Calculated properties

[r2SCAN+rVV10] a free-standing (001) film of 6 cation layers cut from monoclinic (P21/c) Hf0.5Zr0.5O2, Hf and Zr in alternate planes, 2×1 cell, bare, doped with 1 Y for Hf and 1 interstitial H per 53 Å² cell, dopants in the outermost cation layer at the face with the lower vacuum level before doping (remark: not checked against measurements): effective coordination number averaged over Y sites = 4.8, mean Y bond distance = 2.205 Å, average Bader effective charge of Y = 2.24 e, distance between the closest pair of Y and H atoms = 3.09 Å, mean Δ(bond vector) far from dopants = 0.02 Å
[rev-vdW-DF2] reaction Ru(EtCp)2* + H* → Ru(EtCp)* + EtCpH* on Al/Ru-terminated RuAl(110), EtCpH: 1-ethylcyclopentadiene (remark: this method puts whole depositions too far uphill): reaction energy at infinite separation of the adsorbed species = -1.45 eV
[DFT-HSE06] o-HfO2 (space group Pca2_1), substitutional nitrogen impurity at the oxygen site next to hydrogen at an interstitial site (N_O–H_i), charge +1, spin 1/2, on the O site with 3 Hf at a mean 2.10 Å, about C1 symmetry, nucleus: Hf with 6 O at 2.03 to 2.25 Å and 1 N at 2.22 Å, 2.22 Å from the atom with the most spin (remark: this charge is never the stable one; the electron may be partly the host's own; the isotropic part lacks core polarization): isotropic hyperfine coupling constant of ¹⁷⁷Hf = -7.49 MHz, dipolar ¹⁷⁷Hf hyperfine coupling constant T (A∥ = a_iso + 2T) = 0.84 MHz
[r2SCAN ΔSCF] orthorhombic Hf0.5Zr0.5O2 sandwiched between W(001) electrodes with 6.0 additional O atoms/nm², O atom (bonded to 1 Si at 1.65 Å, 2 Hf at 2.35 to 2.54 Å and 1 Zr at 2.40 Å; bonded to the added Si; 4.1 Å into the orthorhombic Hf0.5Zr0.5O2 from the electrode's outer plane that the polarization points towards) at Si on Zr's site (3.5 Å into the orthorhombic Hf0.5Zr0.5O2 from the electrode's outer plane that the polarization points towards) in a stack (remark: atoms' shifts narrowly missed their lab check; one small model of the interface; the stack has a lower, rebuilt form; atoms move off their sites): O 1s core-level shift relative to the same atom in the defect-free structure = 1.52 eV
[DD-PBE0 on HSE06 geometries] beta-Si3N4, rhodium at an interstitial site (Rh_i), charge +2, spin 1/2, about Ci symmetry, nucleus: Si with 4 N at 1.70 to 1.78 Å, 2.84 Å from the atom with the most spin, mean of 2 alike (remark: the isotropic part lacks core polarization): isotropic HFCC of ²⁹Si = 2.95 MHz, ²⁹Si anisotropic hyperfine parameter b (with A∥ = a + 2b) = -0.56 MHz
[DFT-HSE06] monoclinic Ga2O3, substitutional gold impurity at the gallium site (Au_Ga), charge +1, spin 1/2, on the Ga site with 6 O at a mean 2.00 Å, about C1 symmetry, nucleus: Ga with 6 O at 1.91 to 2.15 Å, 3.13 Å from the atom with the most spin (remark: the isotropic part lacks core polarization): ⁶⁹Ga A-tensor eigenvalue of least magnitude = -35.5 MHz, ⁶⁹Ga principal hyperfine coupling constant (second largest in magnitude) = -37.6 MHz, largest-magnitude principal value of the ⁶⁹Ga hyperfine tensor = -38.2 MHz
[LAK on r2SCAN geometries] cubic BN (F-43m) with Ge on 1.56% of the B sites (1.3×10²¹ cm⁻³), periodic array of neutral dopants, at the undoped r2SCAN lattice, no spin-orbit coupling (remark: not checked against measurements): rigid-band EF − E_CBM of the pure host at equal electron concentration = 0.467 eV, N(EF) of the undoped host with rigid bands filled to the same electron concentration = 4.5e+21 per eV per cm³
[binary-encounter-Bethe (BEB) theory on G0W0 levels//ωB97X-D3(BJ)] gaseous AsH2Ph, name: phenylarsine (remark: not checked against measurements): incident electron energy at maximum ionization cross section = 67 eV
[TASK on r2SCAN geometries] zinc-blende SiC (3C, F-43m) containing 7.6×10²⁰ Se atoms/cm³ in place of 1.56% of the C atoms, without spin-orbit coupling, periodic arrangement of neutral dopant atoms, undoped bulk r2SCAN cell dimensions (remark: not checked against measurements; the Fermi level is uncertain): Fermi energy measured from the bottom of the conduction band = 0.573 eV
[RPBE//rev-vdW-DF2] H abstraction step Rh(N,N′-dimethylacetamidinate)(CO)2* → Rh(CH3NC(CH3)NCH2)(CO)2* + H* on rhodium(111) at an B precoverage of 23.5 nm⁻², 1.57 nm² cell, Me-amd: N,N'-dimethylacetamidinate (remark: this method puts whole depositions too far uphill; the surface itself rearranges; an adsorbed state may be short-lived; the layer rearranges into a lower form than its reference; the layer has a lower arrangement that the search missed; the search may have missed a lower arrangement of the layer): reaction energy at infinite separation of the adsorbed species = -2.01 eV
[r2SCAN on r2SCAN+rVV10 geometries] Ir(111) surface with a 1/4 ML (2×2) oxygen overlayer in fcc hollow sites, Si atom (bonded to 2 H and 2 N) of intact adsorbed SiH2(NMe2)2, adsorbate coverage of 0.98 per nm² (remark: at best metastable, as a reacted form is lower): Bader charge on Si in the ground state = 2.81 e, final-state Bader charge of Si, including the core-hole charge = 2.24 e, extra electrons in the adsorbate's Bader volumes with the core hole relative to the ground state (overestimate of charge transfer) = 0.58
[rev-vdW-DF2] half a monolayer of O in threefold-hollow sites on Mo(110), 2×1, band of the antisymmetric N-H stretch of weakly hydrogen-bonded NH2 bonded to two Mo (one mode per cell) at the reacting site after the step NH3 → NH2* + H* (NH3 dissociates at a bond to H), cell covering 1.1 square nanometres (remark: such values missed their lab check in r2SCAN+rVV10; the product may have lower forms): harm. freq. = 3365 cm-1